First-principles data

HSE06 run on NiRhAuSn [F-43m] finished: calculated E_gap = 0.0 eV
r2SCAN run on monoclinic Gd8O8Pb3 [C2/m] finished: largest on-site spin moment (sphere-integrated) = 6.85 Bohr magnetons
r2SCAN run on Ca2Ir3AgSn4 [P-4m2] finished: nearest-neighbour Ir–Sn distance = 2.59 angstrom, nearest-neighbour Ag–Sn distance = 2.69 angstrom, nearest-neighbour Ca–Ir distance = 3.41 angstrom
r2SCAN run on tetragonal AlAu4Ti3 [I4/mmm] finished: imaginary part of the interband dielectric function at 3 eV = 11, imaginary part of the interband dielectric function at 5 eV = 11
r2SCAN+U run on rhombohedral CoGeLa2O6 [R-3] finished: V_zz(O) = 6.28 ×10²¹ V/m², oxygen electric field gradient (EFG) asymmetry parameter = 0.28, absolute value of eQV_zz/h at the oxygen nucleus = 3.89 MHz, position of the highest-frequency peak in the oxygen NQR spectrum = 1.15 MHz
r2SCAN + spin-orbit coupling run on monoclinic Cl7In3Te [Cm] finished: valence-band spin splitting = 42 meV, k-linear spin-splitting coefficient of the valence band = 0.55 eV Å, spin-splitting energy ΔE (CB) = 0.00 meV, CB spin-splitting coefficient α = 0.22 eV Å
r2SCAN run on monoclinic C2EuKO6 [C2/c] finished: mean Bader atomic volume of potassium = 19.2 Å³, mean Bader atomic volume of europium = 15.0 Å³, mean Bader atomic volume of carbon = 3.2 Å³, mean Bader atomic volume of oxygen = 15.7 Å³
r2SCAN run on TiNb2Ge6 [C222] finished: number of 4p electrons per germanium atom in filled states = 2.7, occupied Ge 4p band centre relative to E_F = -3.90 eV